Computed values

DFT (PBEsol) run on Zn4CuO5 (Imm2, No. 44) finished: density of states within about 0.2 eV of the Fermi level = 0.398 states/eV per atom, spin polarisation near the Fermi level = -69.99 %, largest spin moment on one atom = 0.526 μB
DFT (PBEsol) run on WHfN2 (P-6m2, No. 187) finished: density of states within about 0.2 eV of the Fermi level = 0.170 states/eV per atom, mean Fermi velocity = 2.762 10⁵ m/s
DFT (PBEsol) run on VTaC2 (P4/mmm, No. 123) finished: density of states within about 0.2 eV of the Fermi level = 0.496 states/eV per atom, mean Fermi velocity = 5.278 10⁵ m/s
WC run on Sn4InPdAu2 (P2/m, No. 10), ε_biax = -0.75% in the (001) plane finished: density of states within about 0.2 eV of the Fermi level = 0.426 states/eV per atom
RPBE run on PdCoFe2 (R3m, No. 160) finished: density of states within about 0.2 eV of the Fermi level = 0.782 states/eV per atom, mean Fermi velocity = 3.130 10⁵ m/s, spin polarisation near the Fermi level = -62.65 %, largest spin moment on one atom = 2.888 μB
DFT (PBE) run on RuNi (Pmm2, No. 25) finished: density of states within about 0.2 eV of the Fermi level = 1.245 states/eV per atom
PW91 run on hexagonal tungsten mononitride (P-6m2, No. 187) finished: density of states within about 0.2 eV of the Fermi level = 0.502 states/eV per atom, mean Fermi velocity = 7.154 10⁵ m/s
revPBE run on LiNaO2 (P4/mmm) finished: density of states within about 0.2 eV of the Fermi level = 2.050 states/eV per atom, mean Fermi velocity = 1.168 10⁵ m/s
DFT-LDA run on Sn2ZrHfSe8, isolated sheet, biaxial in-plane strain ε = -1.5% (remark: doubtful) finished: density of states within about 0.2 eV of the Fermi level = 0.196 states/eV per atom
r2SCAN meta-GGA run on CdCuS2 (R3m), on the lattice of CdMnS2 finished: density of states within about 0.2 eV of the Fermi level = 0.717 states/eV per atom, mean Fermi velocity = 3.085 10⁵ m/s
DFT (PBE) run on ReWO6, isolated sheet (remark: doubtful) finished: density of states within about 0.2 eV of the Fermi level = 0.250 states/eV per atom
DFT (PBEsol) run on La6ZnSnC2 (P4/mmm) finished: density of states within about 0.2 eV of the Fermi level = 0.949 states/eV per atom